{"formula": "CePu4O10", "sg": "I4/mmm", "xc": "r2SCAN+U", "calculated least direct gap [eV]": 1.72, "calculated band gap with spin-orbit coupling [eV]": 1.40}
{"formula": "NpCa3N4", "sg": "#139", "xc": "r²SCAN", "calculated least direct gap [eV]": 1.46, "calculated band gap with spin-orbit coupling [eV]": 1.03}